First-principles data

Formula; Case; Method; Remark; Mean energy of reaction for building up this coverage from zero [eV]
initially bare Ru(0001), after adsorbing 15.9 N per nm²; reaction N(g) → N(surface), 0.76 nm² cell; RPBE//r²SCAN+rVV10; "r2SCAN+rVV10 missed its lab check; a rebuilt layer, which a real surface needn't reach"; -4.66